First-principles data

InGaSbAs (#156) by PBE → formation energy from the elements -0.12 eV/atom